DFT results

| formula | space group | method | result |
|---|---|---|---|
| InMgSr₂ | No. 63 | r²SCAN | main component V_zz of the EFG tensor at Sr -2.18 ×10²¹ V/m²; EFG asymmetry parameter η at the Sr site 0.77; Sr quadrupolar coupling magnitude 16.0 MHz; highest NQR transition frequency for Sr 2.54 MHz; main component V_zz of the EFG tensor at Mg -1.65 ×10²¹ V/m²; EFG asymmetry parameter η at the Mg site 0.68 |
| LaNi₂Pt | No. 166 | r²SCAN | main component V_zz of the EFG tensor at Pt 31.0 ×10²¹ V/m²; EFG asymmetry parameter η at the Pt site 0.00 |
| Mo₂Pt | No. 12 | r²SCAN | main component V_zz of the EFG tensor at Pt -4.22 ×10²¹ V/m²; EFG asymmetry parameter η at the Pt site 0.20 |
| BiF₆HgTl | No. 163 | r²SCAN | main component V_zz of the EFG tensor at Hg 11.4 ×10²¹ V/m²; EFG asymmetry parameter η at the Hg site 0.00; Hg quadrupolar coupling magnitude 107 MHz; highest NQR transition frequency for Hg 53.5 MHz |
| BiCa₅Ir₂ | No. 140 | r²SCAN | main component V_zz of the EFG tensor at Ir 6.18 ×10²¹ V/m²; EFG asymmetry parameter η at the Ir site 0.73; Ir quadrupolar coupling magnitude 122 MHz; highest NQR transition frequency for Ir 66.1 MHz |
| Au₂Pd₃Sc₄ | No. 12 | r²SCAN | main component V_zz of the EFG tensor at Au -9.40 ×10²¹ V/m²; EFG asymmetry parameter η at the Au site 0.15; Au quadrupolar coupling magnitude 124 MHz; highest NQR transition frequency for Au 62.4 MHz |
| Al₃Mg₃PtSn₂ | No. 189 | r²SCAN | main component V_zz of the EFG tensor at Pt 1.87 ×10²¹ V/m²; EFG asymmetry parameter η at the Pt site 0.00 |
| CaLaAu4Zn2 | P4/mmm | r²SCAN | main component V_zz of the EFG tensor at Au 2.33 ×10²¹ V/m²; EFG asymmetry parameter η at the Au site 0.32; Au quadrupolar coupling magnitude 30.9 MHz; highest NQR transition frequency for Au 15.7 MHz |
| CoIrLi₄O₆ | No. 5 | r²SCAN+U | main component V_zz of the EFG tensor at Ir 26.0 ×10²¹ V/m²; EFG asymmetry parameter η at the Ir site 0.32 |
| YIrSbO | P4/nmm | r²SCAN | main component V_zz of the EFG tensor at Ir 12.2 ×10²¹ V/m²; EFG asymmetry parameter η at the Ir site 0.00; Ir quadrupolar coupling magnitude 242 MHz; highest NQR transition frequency for Ir 121 MHz |
| HfPt₉Zn₂ | No. 123 | r²SCAN | main component V_zz of the EFG tensor at Hf -2.21 ×10²¹ V/m²; Hf quadrupolar coupling magnitude 180 MHz; highest NQR transition frequency for Hf 38.5 MHz |
| BrIrTe₂ | No. 160 | r²SCAN+rVV10 | main component V_zz of the EFG tensor at Ir 18.3 ×10²¹ V/m²; EFG asymmetry parameter η at the Ir site 0.00; Ir quadrupolar coupling magnitude 362 MHz; highest NQR transition frequency for Ir 181 MHz |
| UPt | Cmcm | r²SCAN | main component V_zz of the EFG tensor at Pt 12.9 ×10²¹ V/m²; EFG asymmetry parameter η at the Pt site 0.05 |
| IrGaAl4 | I41/amd | r²SCAN | main component V_zz of the EFG tensor at Ir 0.40 ×10²¹ V/m²; EFG asymmetry parameter η at the Ir site 0.00; Ir quadrupolar coupling magnitude 7.81 MHz; highest NQR transition frequency for Ir 3.90 MHz |
| IrLaNP | No. 129 | r²SCAN | main component V_zz of the EFG tensor at Ir -23.6 ×10²¹ V/m²; EFG asymmetry parameter η at the Ir site 0.00 |
| defect chalcopyrite HgGa2Te4 | I-4 | r²SCAN+rVV10 | main component V_zz of the EFG tensor at Hg 1.63 ×10²¹ V/m²; EFG asymmetry parameter η at the Hg site 0.00; Hg quadrupolar coupling magnitude 15.3 MHz; highest NQR transition frequency for Hg 7.64 MHz |